Computed values

Compound; Case; Method; Remark; Result
one Cs atom on defect-free freestanding single-layer 1T-PtS2; -; r²SCAN+rVV10; not checked against measurements; permeation barrier across the sheet, referenced to the landing site 8.48 eV
single Y atom on freestanding 1T-PtS2 monolayer with two S vacancies at nearest sites on opposite faces; -; r²SCAN+rVV10; "not checked against measurements; the empty opening is metastable; a trap on the path costs more to leave; leaving the opening costs more"; permeation barrier across the sheet, referenced to the landing site 1.44 eV
atomic oxygen (one atom) on freestanding 1L 1H-WSe2 with one vacancy in the top Se sublayer; -; rev-vdW-DF2 on r²SCAN+rVV10 geometries; "r2SCAN+rVV10 missed the one such barrier measured; a lower site may be missing; the highest hop lies on one face, not in the crossing; partly strain, at r2SCAN+rVV10's lattice constant"; "permeation barrier from above, referenced to the landing site 6.20 eV; barrier for passage through the layer for an atom arriving from below, measured from where it lands 1.27 eV"
one Se atom on suspended monolayer hexagonal BN with a 21.8° tilt boundary composed of pentagon and heptagon rings that has N–N bonds; the relaxed defect's two sides differ, and one is called the upper; r²SCAN+rVV10; "r2SCAN+rVV10 missed the one such barrier measured; bonds of the sheet break open; the atom probably desorbs more easily than it passes"; "permeation barrier from above, referenced to the landing site 4.07 eV; barrier for passage through the layer for an atom arriving from below, measured from where it lands 4.07 eV"
Mg/1H-MoTe2 free-standing monolayer with one Te2 double vacancy, both Te atoms of a column removed (one Mg atom); -; HSE06+rVV10 on r²SCAN+rVV10 geometries; "not checked against measurements; may not be converged; assumes that the spin changes freely; leaving the opening costs more"; permeation barrier across the sheet, referenced to the landing site 0.56 eV
Nb adatom on free-standing 1H-MoTe2 monolayer with a Mo monovacancy; -; rev-vdW-DF2 on r²SCAN+rVV10 geometries; "not checked against measurements; a trap on the path costs more to leave; leaving the opening costs more"; permeation barrier across the sheet, referenced to the landing site 0.35 eV
one F atom on free-standing graphene with a trivacancy; -; RPBE-D3(0) on r²SCAN+rVV10 geometries; "r2SCAN+rVV10 missed the one such barrier measured; only between two bound sites, not for getting free; leaving the opening costs more; partly strain, at r2SCAN+rVV10's lattice constant"; activation energy for crossing the sheet from the site where it lands 0.29 eV
one Ga adatom on free-standing monolayer 1H-MoS2 with three vacant S columns around one ring; -; HSE06+rVV10 on r²SCAN+rVV10 geometries; "not checked against measurements; leaving the opening costs more"; "permeation barrier across the sheet, referenced to the landing site 0.71 eV; out-of-plane migration barrier through the layer, starting at the deepest site 0.91 eV"
single Ca atom on freestanding 1T-HfSe2 monolayer with two Se vacancies at nearest sites on opposite faces; -; r²SCAN+rVV10; "not checked against measurements; may not be converged; the empty opening is metastable; assumes that the spin changes freely"; permeation barrier across the sheet, referenced to the landing site 1.64 eV
Sr/GaS monolayer with one upper-face S monovacancy (one Sr atom, no substrate); -; r²SCAN+rVV10; not checked against measurements; "Ea for penetration of the sheet from above, from the landing site 2.35 eV; bottom-to-top penetration barrier (Eb) from the as-landed adsorbed state 2.11 eV"
one C atom on free-standing monolayer 1H-MoS2 with one S vacancy in the upper face; -; HSE06-D3(BJ) on r²SCAN+rVV10 geometries; "r2SCAN+rVV10 missed the one such barrier measured; bonds of the sheet break open; new bonds form within the sheet; a lower site may be missing; only between two bound sites, not for getting free; partly strain, at r2SCAN+rVV10's lattice constant"; "permeation barrier from above, referenced to the landing site 4.21 eV; barrier for passage through the layer for an atom arriving from below, measured from where it lands 0.55 eV"
single Re atom on freestanding 1T-TiS2 monolayer with two S vacancies at nearest sites on opposite faces; -; r²SCAN+rVV10; "not checked against measurements; the empty opening is metastable; a trap on the path costs more to leave; assumes that the spin changes freely"; permeation barrier across the sheet, referenced to the landing site 0.96 eV
single Br atom on free-standing 1H-MoS2 (monolayer), two S vacancies, one per face, at the shortest possible distance; -; HSE06-D3(BJ) on r²SCAN+rVV10 geometries; "r2SCAN+rVV10 missed the one such barrier measured; bonds of the sheet break open; new bonds form within the sheet; the atom probably desorbs more easily than it passes; partly strain, at r2SCAN+rVV10's lattice constant"; activation energy for crossing the sheet from the site where it lands 3.49 eV
single Hf atom on S-deficient freestanding monolayer 1T-TiS2, one S atom removed from the top surface; -; rev-vdW-DF2 on r²SCAN+rVV10 geometries; "not checked against measurements; the atom pulls one of the sheet's from its place; a trap on the path costs more to leave; from below, a trap on the path costs more to leave"; "Ea for penetration of the sheet from above, from the landing site 0.75 eV; bottom-to-top penetration barrier (Eb) from the as-landed adsorbed state 0.76 eV"
one Ga atom on free-standing monolayer 1H-MoTe2 with one Mo vacancy; -; RPBE on r²SCAN+rVV10 geometries; "not checked against measurements; a trap on the path costs more to leave; the highest hop lies on one face, not in the crossing; assumes that the spin changes freely; leaving the opening costs more"; permeation barrier across the sheet, referenced to the landing site 0.26 eV
one Cd atom on free-standing monolayer 1T-ZrS2 with one S vacancy in the upper face; -; rev-vdW-DF2 on r²SCAN+rVV10 geometries; "not checked against measurements; assumes that the spin changes freely"; "Ea for penetration of the sheet from above, from the landing site 3.15 eV; bottom-to-top penetration barrier (Eb) from the as-landed adsorbed state 2.41 eV"
single Nb atom on free-standing ML 1H-WSe2 with a pair of nearest-neighbour vacant Se columns; -; rev-vdW-DF2 on r²SCAN+rVV10 geometries; "not checked against measurements; leaving the opening costs more"; permeation barrier across the sheet, referenced to the landing site 1.27 eV
one B atom on free-standing monolayer h-BN with a 21.8° tilt boundary of pentagons and heptagons, with B-B bonds; the relaxed defect's two sides differ, and one is called the upper; RPBE-D3(0) on r²SCAN+rVV10 geometries; "r2SCAN+rVV10 missed the one such barrier measured; bonds of the sheet break open; the top is no saddle, but the path's highest minimum; only between two bound sites, not for getting free; leaving the opening costs more; changing places with one of the sheet's atoms may be far easier; partly strain, at r2SCAN+rVV10's lattice constant"; "permeation barrier from above, referenced to the landing site 0.79 eV; barrier for passage through the layer for an atom arriving from below, measured from where it lands 0.00 eV"
single P atom on suspended monolayer h-BN with a tetravacancy formed by removing one N and its three nearest neighbours, its 6 edge atoms substituted by O; -; HSE06-D3(BJ) on r²SCAN+rVV10 geometries; "r2SCAN+rVV10 missed the one such barrier measured; the atom probably desorbs more easily than it passes; assumes that the spin changes freely; partly strain, at r2SCAN+rVV10's lattice constant"; activation energy for crossing the sheet from the site where it lands 1.98 eV
single Zr atom on freestanding 1T-TiS2 monolayer with two S vacancies at nearest sites on opposite faces; -; r²SCAN+rVV10; "not checked against measurements; the empty opening is metastable; a trap on the path costs more to leave"; permeation barrier across the sheet, referenced to the landing site 0.75 eV
lone gallium atom on a free-standing one-layer 1H-WSe2 membrane with a top-side Se vacancy dimer; -; HSE06+rVV10 on r²SCAN+rVV10 geometries; not checked against measurements; "Ea for penetration of the sheet from above, from the landing site 3.71 eV; bottom-to-top penetration barrier (Eb) from the as-landed adsorbed state 2.72 eV"
one Pb adatom on freestanding monolayer h-BN with a ring vacancy of six atoms; -; r²SCAN+rVV10; "not checked against measurements; leaving the opening costs more"; permeation barrier across the sheet, referenced to the landing site 0.03 eV
one Cs atom on free-standing monolayer 1H-WSe2 with O in place of one Se of the upper face; -; r²SCAN+rVV10; not checked against measurements; "Ea for penetration of the sheet from above, from the landing site 10.92 eV; bottom-to-top penetration barrier (Eb) from the as-landed adsorbed state 10.30 eV"
single Y atom adsorbed on a free-standing 1H-MoS2 monolayer containing one substitutional Re at one Mo site; -; r²SCAN+rVV10; "not checked against measurements; a trap on the path costs more to leave"; permeation barrier across the sheet, referenced to the landing site 3.66 eV